DFT (r2SCAN) run on CdIn4Sn (Cmmm) finished: theoretical E_gap = 0.00 eV
r²SCAN+rVV10 run on LiMoOCl2F3 (P-1) finished: cell volume per atom = 15.1 Å3/atom
r²SCAN+U run on Ca2CrRuO6 (P21/c) finished: heat of formation = -2.48 eV per atom
DFT (r2SCAN) run on Y3Sc4Se8 (R-3m) finished: modulus of rigidity (G) = 46 GPa, Young modulus = 115 GPa
DFT (r2SCAN) run on KSr2Ta3O9 (P4/mmm) finished: crystal density = 7.69 g/cm^3, signed distance to the hull of all other phases (positive above) = 21 meV/atom, cohesive energy = 6.66 eV per atom, density of states at the Fermi level = 0.20 per eV per atom
r²SCAN+rVV10 run on CsRbAgTaTe4 (P-1) finished: magnetization M = 0.00 Bohr magnetons per atom
DFT (r2SCAN) run on GdAl(BO3)2 (Ibam) finished: cell volume per atom = 11.1 Å3/atom
DFT (r2SCAN) run on CaCu4Au (P-6m2) finished: crystal density = 8.55 g/cm^3, signed distance to the hull of all other phases (positive above) = 57 meV/atom, cohesive energy = 3.73 eV per atom, density of states at the Fermi level = 0.36 per eV per atom
DFT (r2SCAN) run on CaTaN2 (R-3m) finished: current spin polarisation (positive for majority spin) = 0.00 %, ħω_p (minimum over directions) = 3.95 eV, intraband plasma frequency maximised over crystal directions = 6.01 eV, resistivity × mean free path (ρλ) = 11.5 10⁻¹⁶ Ω m², ρ0λ along the optimal transport axis = 9.4 10⁻¹⁶ Ω m², resistivity scaling figure of merit ρ0 × λ (worst axis) = 21.1 10⁻¹⁶ Ω m²
PBEsol, at 300 K with vibrations run on WRu3 (P63/mmc) finished: V(300 K) from PBEsol including phonons = 13.96 Å3/atom
r²SCAN+rVV10 run on (110) LiAgHg2CdTe4 surface (P-42m) (remark: perhaps lowered by a distortion) finished: E_surf = 0.35 J/m²
Boltzmann equation in r²SCAN+rVV10 run on MgBe2S3 (R3m) finished: relative coherence contribution to the lattice thermal conductivity at 300 K (BTE, r2SCAN) = 2.40 %, κL anisotropy (max/min) at 300 K from the r²SCAN phonon BTE = 2.33, lowest directional κL at 300 K (r2SCAN+vdW) = 4.30 W m-1 K-1, mean phonon Γ/ω at 300 K (r2SCAN BTE) = 1.57 %, mean κ_lat at T = 300 K obtained by solving the phonon Boltzmann equation with r2SCAN force constants = 8.09 W m-1 K-1
DFT (r2SCAN) run on Dy2InGe2 (P4/mbm) finished: modulus of rigidity (G) = 36 GPa, Young modulus = 93 GPa
DFT (r2SCAN) run on (10-10) KHg2AlTe4 surface (P3121) finished: E_surf = 0.22 J/m²
DFT (r2SCAN) run on ThSb (Fm-3m) finished: crystal density = 9.07 g/cm^3, signed distance to the hull of all other phases (positive above) = -66 meV/atom, cohesive energy = 5.32 eV per atom, density of states at the Fermi level = 0.74 per eV per atom
DFT (r2SCAN) run on α-zinc phosphide finished: heat of formation = -0.28 eV per atom; vs measured: formation enthalpy -159.1 kJ/mol (298 K)